Task: estimate the LAK on r²SCAN geometries result for β-Ga₂O₃:P (C2/m) with [P] = 3.2×10²¹ cm⁻³ (8.33% of the Ga sites) (neutral dopant in a periodic supercell, site coordinated by 4 O, undoped r2SCAN lattice parameters, Cs site symmetry, without SOC) (remark: not checked against measurements; another form is close in energy, and other methods may prefer it; one dopant per cell can't show mixed charge states).
Answer: ratio of free-carrier concentration in the host bands to dopant concentration 0.00

Q: What does r²SCAN+rVV10 give for the etch step CF4(g) → CF3 (on 1 Si) + F (on 1 Si), with the surface's Si-Si parted (CF4 breaking its C-F bond) on Si(111)-(2×2) in the adatom/rest-atom reconstruction, adsorbate-free (lateral cell area of 1.54 nm²) (remark: not checked against measurements)?
A: The binding energy of the reactant on the surface before reaction (negative if bound) is -0.22 eV, the product energy with respect to the separated reactants is -2.15 eV and the energy change for the same dissociation on going from isolated reactants to the most stable product identified (whose bonding need not match the equation) is -3.06 eV.

Task: estimate the CCSD(T)//ωB97X-D3(BJ) result for the reaction AlH₂(NiPr₂)(g) + e⁻ → AlH₂⁻(g) + NiPr₂(g) (remark: not checked against measurements).
Answer: thermodynamic threshold (T = 0 K) 2.92 eV

Q: What does rev-vdW-DF2 give for a single Na atom adsorbed on TiN(111) with a complete O overlayer at the bulk-continuation N sites (remark: the same calculation in r2SCAN+rVV10 missed its lab check on barriers; an idealized termination)?
A: The minimum activation energy for surface diffusion by hopping is 0.135 eV.

Task: estimate the PBE0-D3(BJ)/SMD//B3LYP-D4 result for the aqueous cleavage of the Si-N bond of Si(SiH3)3-NHSiH3 (a cluster model of silicon-rich nitride) by HF with H3O⁺ (reactants plus 3 explicit H2O, preformed etchant complex conc. 1 M, associative mechanism) (remark: this method missed its lab check).
Answer: Gibbs energy change ΔG for forming the prereaction complex from the separated reactants at 25 °C 12.3 kJ/mol, relative Gibbs free energy of TS1 (Si-F bond forming and 2 H transfers, 25 °C, separated reactants set to zero) 24.5 kJ/mol, G_rel of the intermediate (adduct, 25 °C, separated reactants as reference) 6.1 kJ/mol and free energy of the product complex with respect to the isolated reactants at 25 °C -29.4 kJ/mol

Q: What does r²SCAN give for a free-standing (0001) nanofilm (thickness 0.66 nm) of tantalum disilicide (TaSi₂) [P6₂22, hexagonal] (3-layer slab) (remark: not checked against measurements)?
A: The per-atom excess energy E_exc vs. bulk (0 K) is 0.682 eV atom⁻¹ and the excess energy normalized by the nominal surface area at 0 K is 2.48 J m-2.

Q: What does HSE06 give for the H_N defect in cubic boron nitride (neutral, H relaxed off-center) (remark: from a small supercell, whose images affect the defect strongly; rough, as a distortion around the defect is nearly unstable)?
A: The smallest eigenvalue of the on-site force-constant matrix of H is 4.5 eV/Å², the on-site IFC of H (intermediate axis) is 4.5 eV/Å² and the largest eigenvalue of the on-site force-constant matrix of H is 36.7 eV/Å².

Q: What does HSE06 on r²SCAN+rVV10 geometries give for W-site-doped 2H-WS₂ (P63/mmc) with an atomic ratio Mo/(W + Mo) of 4.17% (7.7×10²⁰ cm⁻³) (non-SOC calculation, bulk layered phase, ordered array of charge-neutral dopants, undoped lattice constants from r2SCAN+rVV10) (remark: not checked against measurements)?
A: The ratio of doped to pristine conduction band velocity where EF would lie with one electron per dopant, corrected for the array's zone folding is 0.98, the spectral weight of the unfolded conduction band at the hypothetical EF for n = N_dopant is 96 %, the Mo-projected weight of the conduction band at the EF expected for one electron per dopant is 3.7 % and the pre-doping CB weight on the replaced atom at EF for 1 e⁻ per dopant is 3.1 %.

Task: estimate the r²SCAN-D4//ωB97X-D3(BJ) result for the oxidative addition RhH(CO)₃(g) + H₂S(g) → RhH₂(SH)(CO)₃(g) (remark: the same calculation in ωB97M-V missed its lab check on transition metals' reaction enthalpies; the path may end in a higher isomer of the product).
Answer: ΔH of reaction at 298 K -20.6 kJ/mol

Q: What does binary-encounter-Bethe (BEB) theory on G0W0 levels//ωB97X-D3(BJ) give for gaseous Ga(MeCp)Me2 (name: dimethyl(methylcyclopentadienyl)gallium) (remark: not checked against measurements)?
A: The incident electron energy at maximum ionization cross section is 71 eV.

Q: What does LAK on r²SCAN geometries give for an O atom (bonded to 4 Zn; 2.66 Å from the defect) at an O vacancy holding one H (charge -1; as H on metal; the missing O was bonded to 1 In and 2 Zn; nearest metals Zn at 1.7 Å, In at 1.9 Å, Zn at 2.0 Å, Zn at 3.1 Å and Zn at 3.4 Å) in amorphous In-Zn oxide (In:Zn = 1:1) (remark: such values missed their lab check; a learned potential made the glass; it may ionize in a larger cell; metals trap two of the electrons, and in HSE06 such forms are almost never as stable as charge +1)?
A: The NQCC C_Q for ¹⁷O is 2.37 MHz.

Q: What does rev-vdW-DF2//r²SCAN+rVV10 give for the etch step (*Ge)GeF3 + HCl(g) → *GeH + GeClF3(g) (HCl breaking the last Ge-Ge back bond; once the site has reacted with 2 F2) on Ge(111), with one F on each top Ge atom (1.25 nm² cell) (remark: not checked against measurements; an adsorbed atom starts beneath the surface)?
A: The binding energy of the reactant on the surface before reaction (negative if bound) is -0.21 eV and the best-site net reaction energy including product desorption, relative to the separated reactants is -0.19 eV.

Task: estimate the rev-vdW-DF2//r²SCAN+rVV10 result for F adsorbed on clean GaAs(110), coverage 17.7 nm⁻² (lateral cell area of 1.35 nm²) (remark: a rebuilt layer, which a real surface needn't reach; r2SCAN+rVV10 missed its lab check on level shifts).
Answer: shift of the vacuum level from the unmodified surface, relative to the potential deep in the slab 1.42 eV

Task: estimate the GGA-PBEsol result for NaCl-type GaN with 16.7% Zn and 16.7% Ge substitution on the cation sublattice (σ = 0, single SQS configuration, Ga₃₂Zn₈Ge₈N₄₈) (remark: the same calculation in r2SCAN+rVV10 missed its lab check).
Answer: energy relative to the wurtzite-type (B4) structure 767.1 meV per formula unit

Q: What does harmonic transition-state theory on r²SCAN+rVV10//rev-vdW-DF2 give for the reaction OC(O)CFO* → CFC(O)O* + O* on Ir(100) (remark: the same calculation in rev-vdW-DF2 missed its lab check on barriers)?
A: The log10 kf(200 °C) in s⁻¹ is 4.2, the log10 kf(300 °C) in s⁻¹ is 5.5, the log10 kf(400 °C) in s⁻¹ is 6.5 and the lg(k_rev/s⁻¹) at 300 °C, site-normalised, unit coverages is 1.0.

Task: estimate the r²SCAN result for the (C_O–Al_Zr) defect complex in monoclinic zirconium oxide (O site (3 × Zr, 2.05–2.16 Å), q = +3).
Answer: mean QTAIM charge q(O) of 2 atoms 1.9 Å from the centre of the defect -1.29 e, mean QTAIM charge q(O) of 2 atoms 2.4 Å from the centre of the defect -1.44 e, mean QTAIM charge q(O) of 2 atoms 2.7 Å from the centre of the defect -1.44 e, Zr Bader charge (one atom, 3.1 Å from the defect center) 2.63 e, mean QTAIM charge q(O) of 2 atoms 3.2 Å from the centre of the defect -1.31 e and Bader charge on a single O atom at 3.6 Å from the defect centre, the lower of 2 distinct values there -1.37 e

Task: estimate the r²SCAN+rVV10 result for one adsorbed Sb atom on an W(110) substrate (remark: not checked against measurements).
Answer: adatom adsorption energy E_ads (gas-phase atom as zero, negative if bound) -5.041 eV

Q: What does rev-vdW-DF2 give for diffusion of the interstitial O along the coincidence interface of Pnma NiSi(010) with two sheets of graphene (matched at 4:21 surface cells, rotated by 12.6°, graphene strained by 2.4% and 1%) (remark: the same calculation in r2SCAN missed its lab check; an idealized interface; some host atoms leave their sites in the lowest form)?
A: The defect formation energy at the boundary minus that of the same defect in bulk NiSi is -3.28 eV.

Task: estimate the HSE06 on r²SCAN geometries result for an H that isn't a hydroxyl's at an O vacancy holding one H (charge 0; with one electron trapped on metals) in a-In–Ga–Zn–O with cation ratio In:Ga:Zn = 4:1:1 (remark: not checked against measurements; a learned potential made the glass; such forms are almost never the stable ones; most sites may ionize in a larger cell; some sites aren't minima in HSE06; some sites ionize in HSE06; some sites have a separate and much higher structure than the next lower charge's).
Answer: mean ¹H A_iso over 10 sites 34 MHz, lowest isotropic hyperfine constant of ¹H across 10 sites 6.0 MHz, highest ¹H isotropic hyperfine coupling A_iso among 10 sites 91 MHz and 1σ(A_iso) for ¹H over 10 sites 31 MHz

Q: What does PBEsol on HSE06 geometries give for the Ag_C defect in cubic diamond (carbon) (spin-1/2 defect with charge +2 in a roughly C_3v configuration)?
A: The total spin population on the Ag atoms is 0.14 electrons and the total spin population on the C atoms is 0.86 electrons.

Q: What does DD-r²SCAN give for the Cl_O defect in α-aluminium oxide (M_tot = 1 μ_B at q = 0, M_tot = 0 μ_B at q = -1) (remark: one charge is never the lowest (negative U))?
A: The (0/-) level relative to the valence band maximum is 8.58 eV and the (0/-) level's depth below the conduction band minimum is 1.57 eV.

Q: What does HSE06 give for Ga on Hf's site next to Si on Hf's site in HfZrO4 [Pc] (polar orthorhombic phase, Hf and Zr in alternate (001) planes, charge 0, spin 1/2, about C1 symmetry, nucleus: O with 1 Si at 1.91 Å, 1 Hf at 2.10 Å, 1 O at 2.17 Å and 1 Zr at 2.23 Å, 2.17 Å from the atom with the most spin) (remark: a lower, rearranged state exists)?
A: The ¹⁷O A-tensor eigenvalue of smallest magnitude is -16.9 MHz, the ¹⁷O principal hyperfine coupling constant (middle by magnitude) is -17.8 MHz, the ¹⁷O A-tensor eigenvalue of largest magnitude is -153 MHz and the core-polarization contribution to the ¹⁷O isotropic hyperfine coupling constant is 38.5 MHz.

Task: estimate the HISS result for an O vacancy in the interfacial region between Al₂O₃ and the In-terminated InP(001) substrate (0.1 Å into the amorphous Al2O3 from interface 1, the upper cation-terminated (001) face of InP against Al2O3, at a site bonded to 1 Al + 2 In) (remark: one site in one model; includes a wider rearrangement of the stack; not converged with the cell's size; a lower structure may be missing; the same calculation in HSE06 missed its lab check).
Answer: Et − Ev (+2/0), InP 0.58 eV

Q: What does HSE06 give for the W_Cd defect in cadmium(II) telluride (CdTe) (energetically preferred configuration in each charge state) (remark: not checked against measurements)?
A: The V_rel (q = +2, EF = VBM) is 7.5 Å3, the relaxation volume of the defect with charge +2, electron chemical potential at the CBM is 35.0 Å3, the change in formation energy per unit tensile biaxial strain in the (001) plane for charge state +2 with the Fermi level at the valence band maximum is -13 meV/% and the first derivative of the defect formation energy with respect to tensile strain, [110] uniaxial stress, q = +2, Fermi level pinned at the top of the valence band is -6 meV/%.